First-principles data

| Crystal | Case | Functional | Remark | Molecular adsorption energy (negative if bound) [eV] |
|---|---|---|---|---|
| amorphous SiO2 with 4.1 OH per nm² | RuO4 adsorbed on a full inhibitor layer of trimethoxy(phenyl)silane (bound by SiPh(OMe)3 + H* → SiC8H11O2* + CH4O; 2.1 per nm²), less one molecule per cell,, 1.45 nm² cell | HSE06-D3(BJ)//r²SCAN+rVV10 | not checked against measurements; one patch of a glass that a learned potential made; the reference layer relaxed to a lower form; the slab has a lower form | -0.67 |
| amorphous Ta₂O₅ with 4.7 OH per 100 Å² of surface | pyridine adsorbed, A = 1.27 nm² per cell | r²SCAN+rVV10 | not checked against measurements; one patch of a glass that a learned potential made; the slab has a lower form | -1.45 |
| bare (111) face of copper | HfI4 adsorbed on a full inhibitor layer of pyridine (bound by pyridine → C5H4N* + ½ H2; 4.7 per nm²), A = 1.48 nm² per cell | optB88-vdW//r²SCAN+rVV10 | not checked against measurements | -0.77 |
| bare W(110) | dichlorobis(cyclopentadienyl)hafnium adsorbed, 1.13 nm² cell | optB88-vdW//r²SCAN+rVV10 | not checked against measurements; the adsorbed molecule has a nearly broken bond | -1.59 |
| amorphous Si3N4 with 4.3 NH2 and 4.3 NH per nm² | MoCl5 adsorbed on a full inhibitor layer of hexafluoroacetylacetone (enol) (bound by Hhfac + NH2* → C5HO2F6* + NH3; 1.7 per nm²), less one molecule per cell,, 1.16 nm² cell | optB88-vdW//r²SCAN+rVV10 | not checked against measurements; one patch of a glass that a learned potential made; the slab has a lower form | -1.33 |
| hydroxylated m-ZrO₂(-111) slab carrying 4.5 bridging OH per nm² | tetrakis(dimethylamido)hafnium adsorbed on a full inhibitor layer of aniline (bound by aniline + OH* → C6H6N* + H2O; 2.3 per nm²), less one molecule per cell,, A = 1.33 nm² per cell | optB88-vdW//r²SCAN+rVV10 | not checked against measurements | -1.34 |
| bare (0001) face of ruthenium | trimethylaluminium adsorbed on a full inhibitor layer of bis(dimethylamino)dimethylsilane (bound by SiMe2(NMe2)2 → SiC6H17N2* + ½ H2; 1.9 per nm²), less one molecule per cell,, A = 1.57 nm² per cell | rev-vdW-DF2//r²SCAN+rVV10 | not checked against measurements | -1.63 |
| bare (110) face of molybdenum | bis(ethylcyclopentadienyl)ruthenium adsorbed, A = 1.12 nm² per cell | r²SCAN+rVV10 | the adsorbed molecule has a nearly broken bond | -3.40 |
| amorphous Al₂O₃ with 7.2 OH per 100 Å² of surface | MoO2Cl2 adsorbed on a full inhibitor layer of acetic acid (bound by AcOH + OH* → C2H3O2* + H2O; 5.4 per nm²), less one molecule per cell,, A = 1.11 nm² per cell | rev-vdW-DF2//r²SCAN+rVV10 | not checked against measurements; one patch of a glass that a learned potential made; the reference layer relaxed to a lower form; the slab has a lower form | -0.89 |
| Si(100)-2×1:Cl, with a single Cl on every dimer atom | PCl3 adsorbed, A = 1.18 nm² per cell | rev-vdW-DF2//r²SCAN+rVV10 | not checked against measurements | -0.27 |
| disordered RuO2 layer on Ru(0001), with 3.8 OH per nm² (a model of ruthenium's native oxide) | MoCl5 adsorbed on a full inhibitor layer of (dimethylamino)trimethylsilane (bound by SiMe3(NMe2) + H* → SiC3H9* + C2H7N; 2.5 per nm²), less one molecule per cell,, 1.57 nm² cell | optB88-vdW//r²SCAN+rVV10 | not checked against measurements; includes a rearrangement of the surface; its electronic state is in doubt; one patch of a glass that a learned potential made | -1.76 |
| OH-covered Cu₂O(100) (5.6 bridging OH per nm²), a model for native Cu oxide | (cyclopentadienyl)tris(dimethylamido)hafnium adsorbed, A = 1.43 nm² per cell | optB88-vdW//r²SCAN+rVV10 | not checked against measurements | -1.26 |
| amorphous HfO2 with 6.7 OH per nm² | (cyclopentadienyl)tris(dimethylamido)hafnium adsorbed on a full inhibitor layer of butyltrihydroxysilane (bound by Si(nBu)(OH)3 + OH* → SiC4H11O3* + H2O; 4.2 per nm²), 1.19 nm² cell | rev-vdW-DF2//r²SCAN+rVV10 | not checked against measurements; one patch of a glass that a learned potential made; the reference layer relaxed to a lower form | -0.66 |
| pristine TiN(100) | bis(tert-butylimido)bis(dimethylamido)molybdenum adsorbed on a full inhibitor layer of acetylacetone (enol) (bound by Hacac → C5H7O2* + ½ H2; 3.4 per nm²), less one molecule per cell,, A = 1.78 nm² per cell | rev-vdW-DF2//r²SCAN+rVV10 | not checked against measurements | -0.56 |